HSE06 on r2SCAN geometries run on amorphous InGaZnO4 with a low mass density of 5.24 g cm⁻³, O atom (bonded to 1 In, 1 Ga and 1 Zn; 3.36 Å from the defect) at interstitial H (charge +1; as a hydroxyl; nearest metals Ga at 2.4 Å, Ga at 2.5 Å, Ga at 2.5 Å, Ga at 2.6 Å and Zn at 2.8 Å) (remark: such values missed their lab check; a learned potential made the glass; the sign means little, as η is near 1) finished: quadrupole coupling C_Q of ¹⁷O = 4.36 MHz